Co_Ti at the C54-TiSi2(010)/Si(001) interface (1.35×10¹⁴/cm²) was studied in HSE (remark: another sort of site lies lower; the contact is strongly strained; an idealized interface; the same calculation in r2SCAN failed its lab check), where its E(X_Ti, C54-TiSi2 layer 1) − E(X, main interface site) equals 0.00 eV, its energy with respect to the main interfacial site when replacing Si in the first atomic layer of silicon equals -1.08 eV, its ΔE(X_Ti, layer 2 of C54-TiSi2), referenced to the main interface site equals 0.16 eV and its −E_seg for a dopant on the Ti site in bulk C54-TiSi2, with E_seg = E(main interface site) − E(bulk) equals 1.38 eV.

Pd occupying the Ti site at the junction of C49 TiSi2(131) with Si(111) (1.3×10¹⁴/cm²) was studied in r²SCAN (remark: another sort of site lies lower; a nearly equal site gives another shift; an idealized interface; this method failed its lab check), where its E_rel of an interstitial in bulk Si vs. the main interface site equals 1.53 eV, its energy with respect to the main interfacial site when replacing Si in the first atomic layer of silicon equals -0.41 eV, its substitutional site energy on the Ti site in the first atomic layer of C49-TiSi2, relative to the main interface site equals 0.00 eV, its impurity energy on the silicon sublattice deep inside C49-TiSi2, measured from the main interface site equals 0.50 eV and its impurity energy on the titanium sublattice deep inside C49-TiSi2, measured from the main interface site equals 1.88 eV.

Within HSE, B in place of Si at the interface of Al(001) on Si(001) (1.69×10¹⁴ per cm²) (remark: the contact is strongly strained; a lone dopant may differ; an idealized interface; the same calculation in r2SCAN failed its lab check) is found to have a site energy w.r.t. the main interface site (substitutional, bulk-like Si) of 0.75 eV, an energy change on moving the impurity from the main interface site to a substitutional site in the third atomic layer of Si of 0.44 eV and an energy with respect to the main interfacial site when replacing Si in the first atomic layer of silicon of 0.00 eV.

Within r²SCAN, (101)-oriented NiGe contact on (111)-oriented germanium, with phosphorus substituted for germanium at the interface (1.79×10¹⁴/cm²) (remark: an idealized interface; this method failed its lab check) is found to have an energy change on moving the impurity from the main interface site to the Ge site in the bulk of NiGe of 0.10 eV.

Within r²SCAN, (001)-oriented IrSi contact on (111)-oriented silicon, with arsenic substituted for silicon at the interface (1.3×10¹⁴/cm²) (remark: the contact is strongly strained; an idealized interface; this method failed its lab check) is found to have a site energy w.r.t. the main interface site (substitutional, bulk-like Si) of 0.66 eV, an energy at the substitutional site in the sixth Si atomic layer relative to the main interface site of 0.56 eV, an energy change on moving the impurity from the main interface site to a substitutional site in the third atomic layer of Si of 0.39 eV, an energy difference ΔE (substitutional site in the 2nd Si atomic plane minus main interfacial site) of 0.18 eV, an energy with respect to the main interfacial site when replacing Si in the first atomic layer of silicon of 0.00 eV and an energy change on moving the impurity from the main interface site to the Si site in the bulk of IrSi of 0.95 eV.

TiN(001)/InP(001) heterojunction with Si replacing In at the interface (1.43×10¹⁴/cm²) was studied in r²SCAN (remark: an idealized interface; this method failed its lab check on Si and Ge), where its energy at the In site in the sixth atomic layer of InP relative to the main interface site equals 0.50 eV, its energy difference ΔE when replacing In in the fourth InP atomic layer, measured from the main interface site equals 0.00 eV and its dopant energy on the In lattice site in the second InP atomic layer from the interface, relative to the primary interface site equals 0.27 eV.

interstitial hydrogen segregated at the NiSi2(110)/Si(110) interface (1.59×10¹⁴/cm²) was studied in HSE (remark: another sort of site lies lower; an idealized interface; the same calculation in r2SCAN failed its lab check), where its E_rel of an interstitial in bulk Si vs. the main interface site equals 1.24 eV, its substitutional site energy on the Si site at the interface, relative to the main interface site equals -0.19 eV, its interstitial site energy at the interface, referenced to the main interface site equals 0.00 eV and its E_rel of an interstitial in the NiSi2 interior vs. the main interface site equals 1.11 eV.

Within HSE, zirconium substituting for gallium at the Pt(110)/β-Ga2O3(100) interface (1.89×10¹⁴/cm²) (remark: a lone dopant may differ; an idealized interface; the same calculation in r2SCAN failed its lab check on Si and Ge) is found to have a −E_seg for a dopant on the Ga site in bulk β-Ga2O3, with E_seg = E(main interface site) − E(bulk) of 1.75 eV, a ΔE(X_Ga, 4th atomic layer of β-Ga2O3) vs. main interface site of 1.23 eV and a substitutional site energy on the Ga site in the first atomic layer of β-Ga2O3, relative to the main interface site of 0.00 eV.

Within r²SCAN, Sc incorporated on the Ga sublattice at the InAs-on-GaSb(001) interface (1.33×10¹⁴/cm²) is found to have an energy change on moving the impurity from the main interface site to the Ga site in the bulk of GaSb of 0.08 eV, an energy on the Ga site in the eighth atomic layer of GaSb relative to the main interface site of 0.08 eV, an energy difference ΔE when replacing Ga in the fourth GaSb atomic layer, measured from the main interface site of 0.09 eV and a dopant energy on the Ga lattice site in the second GaSb atomic layer from the interface, relative to the primary interface site of 0.00 eV.

C replacing Ge or Si at the interface between Ge and the Si(111) substrate (1.95×10¹⁴/cm²) was studied in r²SCAN, where its site energy w.r.t. the main interface site (substitutional, bulk-like Ge) equals 0.23 eV.

TiN(001)/InP(001) heterojunction with Te replacing P at the interface (1.43×10¹⁴/cm²) was studied in HSE (remark: a lone dopant may differ; an idealized interface; the same calculation in r2SCAN failed its lab check on Si and Ge), where its energy change on moving the impurity from the main interface site to the P site in the bulk of InP equals 1.37 eV, its energy on the P site in the third InP atomic layer relative to the main interface site equals 0.79 eV and its total energy with the impurity replacing P in the first atomic layer of InP minus that with it at the main interface site equals 0.00 eV.

Within HSE, Te in place of Si at the interface of C49-TiSi2(010) on Si(001) (1.69×10¹⁴ per cm²) (remark: the contact is strongly strained; a lone dopant may differ; an idealized interface; the same calculation in r2SCAN failed its lab check) is found to have a site energy w.r.t. the main interface site (substitutional, bulk-like Si) of 2.67 eV, an energy change on moving the impurity from the main interface site to a substitutional site in the third atomic layer of Si of 1.74 eV, a substitutional site energy on the Si site in the first atomic layer of C49-TiSi2, relative to the main interface site of 0.00 eV and an impurity energy on the silicon sublattice deep inside C49-TiSi2, measured from the main interface site of 3.44 eV.